Crystal & System & Functional & Remark & Energy of the transition state relative to the gas-phase reactant [eV] \\
\hline
(CH3)2NNH2* → CH3N(CH2)NH2* + H* step on iridium(111) carrying 2.5 preadsorbed N,N'-dimethylacetamidinate (Me-amd) ligands per nm² & 1.61 nm² cell, Me-amd: N,N'-dimethylacetamidinate & optB88-vdW//rev-vdW-DF2 & the same calculation in rev-vdW-DF2 missed its lab check on clean surfaces' barriers; any barrier to entering the layer is left out & -0.27 \\
dissociation of adsorbed CH$_3$CH$_2$I into adsorbed CH$_2$CH$_2$I and H on (CH$_3$)$_3$CN-precovered Mo(110) (2.9 (CH$_3$)$_3$CN per nm²) & surface cell area 1.75 nm² & optB88-vdW//rev-vdW-DF2 & the same calculation in rev-vdW-DF2 missed its lab check on clean surfaces' barriers; the barrier may be too high, as the path starts above the reactants' lowest state; the path may rise further; any barrier to entering the layer is left out; only an estimate, as no saddle converged; further bonds break past the saddle & -0.22 \\
reaction N2H4* → 2 NH2* on Ru(0001) precovered with 3.1 Me-amd per nm² & 1.59 nm² cell, Me-amd: N,N'-dimethylacetamidinate & rev-vdW-DF2 & this method missed its lab check on clean surfaces' barriers; any barrier to entering the layer is left out & -0.19 \\
CH$_3$OH* dissociation to CH$_2$OH* and H* on Rh(211) with 1.7 preadsorbed methylcyclopentadienyl groups per nm² & surface cell area 1.78 nm² & RPBE//rev-vdW-DF2 & the layer has a lower arrangement that the search missed; any barrier to entering the layer is left out & 0.60 \\
the reaction SiH3N(CH3)2* → SiH2N(CH3)2* + H* on Si-terminated tetragonal WSi2(112) precovered with 9.6 CO per nm² & 1.24 nm² cell & r²SCAN+rVV10//rev-vdW-DF2 & the same calculation in rev-vdW-DF2 missed its lab check on clean surfaces' barriers; the layer has a lower arrangement that the search missed; the barrier may be far too high, as the path may not begin at the reactant's lowest pose; the saddle has no imaginary mode on a rigid slab; the surface itself rearranges; counts from the reactant's rearranged layer; the search may have missed a lower arrangement of the layer; may include a further rebuilding of the surface; the layer is metastable; any barrier to entering the layer is left out & 0.30 \\